Formula & Symmetry & Case & Theory & Remark & Result \\
\hline
4H-SiC & No. 186 & vacancy-O pair (Va_C–O_C), hk configuration on C sites, total magnetic moment 0 μ_B for q = +2 and 1 μ_B for q = +1 & HISS & such barriers missed their lab check, and real ones can be far lower & non-radiative electron-capture barrier by Marcus theory, starting from charge state +2 0.86 eV; classical hole trapping barrier from configuration-coordinate potential energy curves, defect charge +1 before capture 0.55 eV; Marcus barrier for hole capture in charge state +1 0.38 eV \\
amorphous 1:4:1 indium-gallium-zinc oxide & - & O atom (bonded to 3 Ga; 3.69 Å from the defect) at an O vacancy holding two H (charge 0; as two H on metals; the missing O was bonded to 1 In, 1 Ga and 1 Zn; nearest metals Zn at 2.1 Å, Ga at 2.2 Å, In at 2.6 Å, Ga at 2.8 Å and Zn at 3.1 Å) & HSE06 on r2SCAN geometries & such values missed their lab check; a learned potential made the glass & ¹⁷O quadrupolar coupling constant C_Q 4.22 MHz \\
ferroelectric Pca2_1 ZrO₂(111) film sandwiched between Ru(0001) electrodes under short-circuit conditions & - & 6 cation planes thick, hcp Ru strained to fit the film, abrupt single-domain model, polarization counted from cubic fluorite, with 1/2 F added for each outermost cation at its top interface, polarized toward the top interface & PBEsol with a finer k-mesh on r2SCAN+rVV10 geometries & the same calculation in HSE06 missed its lab check; rough, as the potential in the film isn't linear; the film became distorted at an interface & electron Schottky barrier height with polarization pointing away from the interface 1.49 eV; E_C − E_F at the interface that the polarisation points towards 1.67 eV; hole Schottky barrier height with polarization pointing away from the interface 2.41 eV; hole barrier Φ_h at the interface with positive bound polarization charge 2.23 eV \\
gaseous Ru(CO)4(OH2) & - & name: aquatetracarbonylruthenium & G0W0@ωB97X-D3(BJ)//ωB97X-D3(BJ) & not checked against measurements & binding energy of occupied level 7 counted down from the HOMO, degenerate levels counted once 17.1 eV; binding energy of occupied level 8 counted down from the HOMO, degenerate levels counted once 18.5 eV; binding energy of occupied level 9 counted down from the HOMO, degenerate levels counted once 18.9 eV; binding energy of occupied level 10 counted down from the HOMO, degenerate levels counted once 20.8 eV; binding energy of occupied level 11 counted down from the HOMO, degenerate levels counted once 34.4 eV \\
glassy As₂Se₃ & - & reaction As-As + HF → As-F + H-As of one molecule with one As-As bond, representative site, As–As bond 2.46 Å, attacked As bound to 2 Se and 1 As, leaving As bound to 2 Se and 1 As at 88° and 105° to the bond & r2SCAN+rVV10 & a learned potential made the glass & ZPVE contribution to the reactant-complex energy (w.r.t. the infinitely separated molecule and glass) 0.04 eV; ZPE correction to ΔE_rxn (relative to the separated gas molecule and glass) 0.00 eV \\
a 4-atom Zn cluster on bare cubic TaN(100), distorted & - & lowest form found, unreacted with the surface & DFT (PBEsol) & the same calculation in r2SCAN+rVV10 missed its lab check; a soft, vacancy-free slab, unlike the real crystal & E_b/n relative to isolated adatoms (positive = attractive) 0.37 eV; ΔE for detaching one adatom to infinite separation on the surface 0.52 eV; E_f/atom, referenced to the bulk metal 0.52 eV; E_bind per atom, free-atom reference (positive = stable) 1.06 eV; energy to split into supported clusters of 2 and 2 atoms 0.55 eV \\
Ru & P63/mmc & ordered alloy with Mg on 1 of 16 Ru sites, neutral Ru15Mg cell of symmetry P-6m2, in tension along [0001], other stresses relaxed & RPBE & - & tensile stress (true) at 15% extension 27.7 GPa; tensile stress (true) at 17.5% extension 27.2 GPa \\
added K atom in a-Ta₇₅Si₂₅ & - & inserted into the largest voids, then relaxed, average over sites & r2SCAN meta-GGA & not checked against measurements; a learned potential made the glass & solution energy referenced to bulk K 6.31 eV \\
amorphous In-Zn oxide (In:Zn = 2:1) & - & O atom (bonded to 2 In and 2 Zn; to 3 In and 2 Zn without the defect; 3.63 Å from the defect) at an O vacancy holding one H (charge -1; as H on metal; the missing O was bonded to 3 In; nearest metals In at 1.8 Å, In at 2.1 Å, In at 2.7 Å, In at 3.5 Å and In at 3.6 Å) & LAK on r2SCAN geometries & such values missed their lab check; a learned potential made the glass; it may ionize in a larger cell; metals trap two of the electrons, and in HSE06 such forms are almost never as stable as charge +1; the sign means little, as η is near 1 & ¹⁷O quadrupolar coupling constant C_Q -1.90 MHz \\
amorphous 2:3:1 indium-gallium-zinc oxide & - & O atom (of a hydroxyl; neighbours In at 2.22 Å (which has 6 O), In at 2.23 Å (6 O), In at 2.27 Å (6 O); H at 0.989 Å; 0.99 Å from the defect) at interstitial H (charge -1; as a hydroxyl; nearest metals In at 2.6 Å, In at 2.7 Å, In at 2.7 Å, In at 2.8 Å and In at 2.9 Å) & HSE06 ΔSCF on r2SCAN geometries & a learned potential made the glass; it may ionize in a larger cell; metals trap two of the electrons, and in HSE06 such forms are almost never as stable as charge +1; includes a lasting rearrangement of the glass; without the cell's charged background, about 0.2 eV higher per unit of positive charge & XPS chemical shift ΔE_b of the O 1s level relative to its mean in the defect-free film 0.60 eV \\
amorphous InGaZnO4 with 6.9 OH per nm² & - & surface Zn atom (bonded to 4 O; 2.6 Å below the adsorbate-free surface's top heavy atom) beside the adsorbed product of the step O-Si(OEt)3* + H2O → O-Si(OH)(OEt)2* + EtOH (earlier: Si(OEt)4 binds at O-H and loses OEt as EtOH), coverage 0.86 per nm² & PBEsol ΔSCF on r2SCAN+rVV10 geometries & its lab check passed, but had no case like this; one small patch, and a learned potential made the glass; the surface is metastable, as it has a lower form; the product may have lower forms & Zn 2p3/2 relative binding energy (substrate line set to zero) 0.09 eV \\
(111) face of bare nickel & - & ordered monolayer of the amine C12H27N (R-NH2 → RNH2*, R = dodecyl), packing density 5.5 molecules/nm², 2 per supercell & BEEF-vdW on rev-vdW-DF2 geometries & this kind of calculation missed its lab check; such changes were mostly too negative & Φ_coated − Φ_uncoated -3.34 eV \\